[RPBE on rescaled r2SCAN geometries] Al [Fm-3m], N_i-S_Al defect pair (S off-center), supercell, N_sites = 108 (remark: not checked against measurements; takes r2SCAN's k-mesh correction, which is too large for this functional; may include binding to the vacancy beside S; only an order of magnitude, with no vibrational entropy): base-10 logarithm of the mass-action constant for pair formation at 100 °C (dilute solution, concentrations per host atom) = 5.4, base-10 logarithm of the mass-action constant for pair formation at 400 °C (dilute solution, concentrations per host atom) = 3.1